Computed values

Rh₂AuAl₃ (P4/mmm) by r²SCAN → elastic constant (C11) 291 GPa, elastic constant (C12) 132 GPa, elastic constant (C13) 149 GPa, elastic constant (C33) 221 GPa, elastic constant (C44) 83.4 GPa, elastic constant (C66) 91.1 GPa
LaMg₄Al₂ (Cmmm) by r²SCAN → elastic constant (C44) 44.2 GPa, elastic constant (C55) 44.3 GPa, elastic constant (C66) 44.3 GPa
BaMgIn₁₁ (C2/m) by r²SCAN → elastic constant (C11) 52.2 GPa, elastic constant (C12) 32.3 GPa, elastic constant (C13) 33.7 GPa, elastic constant (C22) 60.3 GPa, elastic constant (C23) 32.4 GPa, elastic constant (C33) 43.6 GPa
Cu₂MgSiSe₄ (Pmn2₁) by r²SCAN → elastic constant (C11) 102 GPa, elastic constant (C12) 51.2 GPa, elastic constant (C13) 42.4 GPa, elastic constant (C22) 97.4 GPa, elastic constant (C23) 40.7 GPa, elastic constant (C33) 120 GPa
RbHgF₅ (C2/m) by r²SCAN → elastic constant (C46) 0.5 GPa
La₂GdO₃ (P3̄m1) by r²SCAN → elastic constant (C11) 227 GPa, elastic constant (C12) 73.3 GPa, elastic constant (C13) 106 GPa, elastic constant (C33) 190 GPa, elastic constant (C44) 90.5 GPa, elastic constant (C14) 20.1 GPa
sodium peroxide (Na₂O₂) (P6̄2m) by r²SCAN → elastic constant (C11) 109 GPa, elastic constant (C12) 38.1 GPa, elastic constant (C13) 27.0 GPa, elastic constant (C33) 115 GPa, elastic constant (C44) 30.8 GPa
SrRu₄As₁₂ skutterudite by r²SCAN → elastic constant (C11) 243 GPa, elastic constant (C12) 76.6 GPa, elastic constant (C44) 74.8 GPa
CsSb2Se4 (P-1) by r²SCAN+rVV10 → elastic constant (C24) 3.8 GPa, elastic constant (C25) 1.8 GPa, elastic constant (C26) -1.7 GPa, elastic constant (C34) -8.5 GPa, elastic constant (C35) 7.1 GPa, elastic constant (C36) -0.8 GPa
KDy(CO₃)₂ (C2/c) by r²SCAN → elastic constant (C44) 14.6 GPa, elastic constant (C55) 27.6 GPa, elastic constant (C66) 72.3 GPa, elastic constant (C15) 6.2 GPa, elastic constant (C25) -7.4 GPa, elastic constant (C35) 5.1 GPa
Na₃IrO₄ (Cmmm) by r²SCAN → elastic constant (C11) 128 GPa, elastic constant (C12) 62.8 GPa, elastic constant (C13) 59.4 GPa, elastic constant (C22) 118 GPa, elastic constant (C23) 41.9 GPa, elastic constant (C33) 235 GPa
Sr₂ScWO₆ (P1̄) by r²SCAN+U → elastic constant (C11) 215 GPa, elastic constant (C12) 124 GPa, elastic constant (C13) 139 GPa, elastic constant (C22) 236 GPa, elastic constant (C23) 132 GPa, elastic constant (C33) 238 GPa
C11H13NO (P21) by r²SCAN+rVV10 → elastic constant (C11) 18.1 GPa, elastic constant (C12) 9.7 GPa, elastic constant (C13) 10.4 GPa, elastic constant (C22) 13.5 GPa, elastic constant (C23) 9.3 GPa, elastic constant (C33) 19.6 GPa
Sr₁₃Al₆Si₈O (C2/m) by r²SCAN → elastic constant (C44) 32.4 GPa, elastic constant (C55) 34.9 GPa, elastic constant (C66) 30.7 GPa, elastic constant (C15) -4.0 GPa, elastic constant (C25) 2.5 GPa, elastic constant (C35) -8.3 GPa
Y₃Co₂Sn₄ (C2/m) by r²SCAN → elastic constant (C44) 42.5 GPa, elastic constant (C55) 32.8 GPa, elastic constant (C66) 63.0 GPa, elastic constant (C15) -0.3 GPa, elastic constant (C25) 11.4 GPa, elastic constant (C35) -13.4 GPa
BiSb₃Te₆ (Cm) by r²SCAN+rVV10 → elastic constant (C11) 33.6 GPa, elastic constant (C12) 16.2 GPa, elastic constant (C13) 20.7 GPa, elastic constant (C22) 75.1 GPa, elastic constant (C23) 21.6 GPa, elastic constant (C33) 68.6 GPa
Cu₃Ag₄ (I4/mmm) by r²SCAN → elastic constant (C11) 157 GPa, elastic constant (C12) 89.1 GPa, elastic constant (C13) 114 GPa, elastic constant (C33) 134 GPa, elastic constant (C44) 56.8 GPa, elastic constant (C66) 40.9 GPa
La₂Ni₇Al₁₂ (P6̄) by r²SCAN → elastic constant (C11) 173 GPa, elastic constant (C12) 99.9 GPa, elastic constant (C13) 73.8 GPa, elastic constant (C33) 232 GPa, elastic constant (C44) 66.2 GPa
ordered HfCoIrIn₀.₅Al₀.₅ (P4̄m2) by r²SCAN → elastic constant (C11) 320 GPa, elastic constant (C12) 97.2 GPa, elastic constant (C13) 152 GPa, elastic constant (C33) 268 GPa, elastic constant (C44) 111 GPa, elastic constant (C66) 62.3 GPa
MgAsSe₃ (R3̄) by r²SCAN+rVV10 → elastic constant (C11) 90.8 GPa, elastic constant (C12) 23.3 GPa, elastic constant (C13) 8.5 GPa, elastic constant (C33) 30.2 GPa, elastic constant (C44) 9.1 GPa, elastic constant (C14) -0.2 GPa
ordered La₃PSe₀.₅S₁.₅ (C2/m) by r²SCAN+rVV10 → elastic constant (C44) 81.8 GPa, elastic constant (C55) 36.9 GPa, elastic constant (C66) 32.0 GPa, elastic constant (C15) 23.5 GPa, elastic constant (C25) -11.8 GPa, elastic constant (C35) -9.7 GPa
Tm₅Pd₂In₄ (Pbam) by r²SCAN → elastic constant (C44) 44.5 GPa, elastic constant (C55) 54.1 GPa, elastic constant (C66) 44.0 GPa
Mn₂Co₃Si (Cmmm) by r²SCAN → elastic constant (C11) 395 GPa, elastic constant (C12) 89.1 GPa, elastic constant (C13) 156 GPa, elastic constant (C22) 393 GPa, elastic constant (C23) 150 GPa, elastic constant (C33) 315 GPa
NbV₃Ru₄ (P4/mmm) by r²SCAN → elastic constant (C11) 404 GPa, elastic constant (C12) 170 GPa, elastic constant (C13) 188 GPa, elastic constant (C33) 368 GPa, elastic constant (C44) 91.8 GPa, elastic constant (C66) 91.6 GPa